{"compound": "F3 Na2 Rb1", "space_group": "Immm", "method": "DFT (LDA)", "V/N [Å³/atom]": 14.8}